According to r2SCAN+rVV10, the ligand transfer F* + AlCl(CH3)2 → CH3* + AlFCl(CH3), which hands CH3 to the added Zr atom (originally bonded to 6 F) on β-ZrF4(100) with one added ZrF4 unit (1.54 nm² cell) has a r(C-Zr) at the TS, bond formed of 2.33 Å, a r(Al-F) at the TS, bond formed of 2.14 Å, an interatomic Al-C distance in the activated complex (bond cleaved by the reaction) of 2.34 Å and a lower bound on ν‡, the imaginary frequency at the saddle point of 65 cm-1.